At the r2SCAN level, Au1 Bi2 Mg6 (P-62m, No. 189) shows a lattice parameter a of 7.635 Å, a cell length c of 4.163 Å, a calculated density of 6.011 g/cm^3, a mean distance to the closest neighbouring atom of 2.818 Å and a shortest interatomic distance of 2.753 Å. According to PBEsol, Y substituting for Sc in ScCuZnAl (F-43m) (1 in 8) has a lattice parameter a of 6.248 Å, an average distance from the dopant site to its 8 nearest neighbors of 2.790 Å and a volumetric strain based on volume per atom of 1.566 %. At the r2SCAN level, Sc3InN4 (Pmmn) shows a lattice parameter a of 3.217 Å, a b-axis length of 4.538 Å, a cell length c of 12.81 Å, a calculated density of 5.427 g/cm^3, a mean distance to the closest neighbouring atom of 2.244 Å and a shortest interatomic distance of 2.214 Å. According to r2SCAN, Li at the Ti position (12-fold site) in Se4 Ti5 (I4/m, No. 87) (4% Li) has a lattice parameter a of 9.648 Å, a cell length c of 3.519 Å, an average distance from the dopant site to its 12 nearest neighbors of 2.782 Å and a volumetric strain based on volume per atom of -0.013 %.